Task: estimate the MACE-MPA-0 (machine-learned potential) result for AgPd4Ca2Sb3 [P-4m2].
Answer: elastic constant C44 15.88 GPa and Poisson's ratio (Hill average) 0.411